- LaSe2 (P21/c, No. 14): r²SCAN density 6.23 g/cm³, energy above competing phases -7 meV/atom, cohesive energy 5.02 eV/atom
- Mg2Cd3TeS4 (Cm): r2SCAN+rVV10 density 4.17 g/cm³, energy above competing phases 49 meV/atom, cohesive energy 3.29 eV/atom
- orthorhombic VGdO3: r2SCAN+U density 7.38 g/cm³, energy above competing phases -71 meV/atom [experimental value: density = 7.41 g/cm³ (perovskite, from unit-cell volume)]
- K2S3 (Cmc21, No. 36): r²SCAN density 2.13 g/cm³, energy above competing phases -23 meV/atom, cohesive energy 3.06 eV/atom [experimental value: density = 2.14 g/cm³]
- NiIrSbO6 (P42nm): r2SCAN+U density 7.97 g/cm³, energy above competing phases 34 meV/atom
- Zn5Sr2Si3 (P4mm, No. 99): r²SCAN density 5.10 g/cm³, energy above competing phases 4 meV/atom, cohesive energy 2.85 eV/atom, states at Fermi level 0.25 per eV per atom
- NbMnLaSrO6 (Pc, No. 7): r²SCAN density 5.93 g/cm³, energy above competing phases -19 meV/atom, cohesive energy 6.35 eV/atom
- GaVSe2O8 (P21/c): r2SCAN+U+rVV10 density 4.44 g/cm³, energy above competing phases 6 meV/atom
- OsSbS (P21/c, No. 14): r2SCAN+rVV10 density 10.30 g/cm³, energy above competing phases -51 meV/atom, cohesive energy 5.17 eV/atom [experimental value: density = 10.35 g/cm³ (arsenopyrite type, 298 K, X-ray density)]
- NaBO2 (R-3c): r²SCAN density 2.54 g/cm³, energy above competing phases -27 meV/atom, cohesive energy 5.67 eV/atom [experimental value: density = 2464 kg/m³ (298 K)]
- BaSi4O9 (P-6c2, No. 188): r²SCAN density 3.80 g/cm³, energy above competing phases 10 meV/atom, cohesive energy 6.38 eV/atom
- KCrS2O8 (C2/m, No. 12): r2SCAN+U density 2.91 g/cm³, energy above competing phases -38 meV/atom